First-principles data

Crystal, Symmetry, Theory, Bulk modulus [GPa]
KAg2As2, I4/mmm, DFT-r2SCAN, 56
Ho2ZnSb4, P-4m2, DFT-r2SCAN, 64
RaAg2MnV2O8, P-3, r2SCAN+U, 88
Ta2CrB2, P4/mbm, DFT-r2SCAN, 295
triiron silicide, Pm-3n, DFT-r2SCAN, 178
PrGeO, R-3m, r2SCAN+rVV10, 95
Ga3Te, R-3m, r2SCAN+rVV10, 51
Ni6(P3O10)(P2O7)2, P2_1/m, r2SCAN+U, 101
NbCoAs, Pnma, DFT-r2SCAN, 213
Sr3GaN3, P6_3/m, r2SCAN+rVV10, 71
BaTaSe3, P6_3/mmc, DFT-r2SCAN, 48
LiVF3, R3c, r2SCAN+U, 73
ordered Ta0.5Nb0.5O2, C2/m, DFT-r2SCAN, 188
Ba4LaO5, I4, r2SCAN+rVV10, 81
TiSeCl, Pnma, r2SCAN+D4, 29
Sc3PdCu8, R-3m, DFT-r2SCAN, 130
FeB-type hafnium monosilicide, -, DFT-r2SCAN, 159
Tm2CdIn5, P4/mmm, DFT-r2SCAN, 64
Rb3NaCr2O8, P-3m1, DFT-r2SCAN, 32
Cu2ZnSiTeS3, Pmn2_1, DFT-r2SCAN, 76
ordered HgTe0.75S0.25, I-42m, DFT-r2SCAN, 43
LaNi3Ge2, P6_3/mmc, DFT-r2SCAN, 126
Pt2Al3, P-3m1, DFT-r2SCAN, 169
TiSiO4, Cmmm, DFT-r2SCAN, 269